DFT results

When W4Ti3 (space group I4mm, No. 107) is calculated with PBEsol, the density of states within about 0.2 eV of the Fermi level is 1.119 states/eV per atom, the spin polarisation near the Fermi level is 0.46 % and the largest spin moment on one atom is 0.154 μB.
When PbZrNAs (space group P3m1, No. 156) (under 4 GPa) is calculated with r2SCAN, the density of states within about 0.2 eV of the Fermi level is 0.369 states/eV per atom and the mean Fermi velocity is 7.767 10⁵ m/s.
We ran PBEsol on MnPdCoPt5 (space group Pmm2, No. 25) and found that its density of states within about 0.2 eV of the Fermi level is 1.229 states/eV per atom, its spin polarisation near the Fermi level is -2.95 % and its largest spin moment on one atom is 3.433 μB.
We ran vdW-DF-C09 on PdSe2 (space group P63/mmc) and found that its density of states within about 0.2 eV of the Fermi level is 0.596 states/eV per atom and its energy relative to the Pbca structure is 222.1 meV/atom.
We ran RPBE on Nb2ZrCN2 (space group I4/mmm, No. 139) and found that its density of states within about 0.2 eV of the Fermi level is 0.415 states/eV per atom.
When a 2D form of ReSSe is calculated with revPBE, the density of states within about 0.2 eV of the Fermi level is 0.995 states/eV per atom.
We ran LDA (VWN) on Co3Pd (space group R-3m) and found that its density of states within about 0.2 eV of the Fermi level is 1.136 states/eV per atom, its mean Fermi velocity is 2.970 10⁵ m/s, its spin polarisation near the Fermi level is -69.63 % and its largest spin moment on one atom is 1.740 μB.
We ran PBEsol on HfZr2TiN4 (space group C2/m, No. 12) (uniaxial strain ε = +2% along [001]) and found that its density of states within about 0.2 eV of the Fermi level is 0.364 states/eV per atom, its energy relative to the unstrained cell is 4.808 meV/atom and its uniaxial stress, positive in tension is 6.990 GPa.
We ran LDA on Cd3B2Sn3C2 (space group P-6m2, No. 187) (remark: doubtful) and found that its density of states within about 0.2 eV of the Fermi level is 0.254 states/eV per atom.
When Ru2IrNi2Al5 (space group P4mm, No. 99) (biaxially strained by +0.75% in the (001) plane) is calculated with PBEsol, the density of states within about 0.2 eV of the Fermi level is 0.452 states/eV per atom, the energy relative to the unstrained cell is 1.492 meV/atom and the mean in-plane stress, positive in tension is 2.667 GPa.
When Ag3Cu3Sn2 (space group Pmm2, No. 25) is calculated with RPBE, the density of states within about 0.2 eV of the Fermi level is 0.254 states/eV per atom.
We ran PBEsol on NaScRu2O6 (space group I-42m) and found that its density of states within about 0.2 eV of the Fermi level is 0.622 states/eV per atom.
When CSi3 (space group P-4m2) is calculated with PBEsol, the density of states within about 0.2 eV of the Fermi level is 0.152 states/eV per atom.
When TaC (space group P6_3/mmc, No. 194) is calculated with PBE, the density of states within about 0.2 eV of the Fermi level is 0.413 states/eV per atom and the mean Fermi velocity is 6.444 10⁵ m/s.
We ran LAK on LuTaPtZn (space group P4mm, No. 99) (at the lattice parameters of ScTaPtZn) and found that its density of states within about 0.2 eV of the Fermi level is 0.578 states/eV per atom and its mean Fermi velocity is 4.431 10⁵ m/s.
When CuN2 (space group Cmcm, No. 63) (under 20 GPa) is calculated with rev-vdW-DF2, the density of states within about 0.2 eV of the Fermi level is 0.442 states/eV per atom.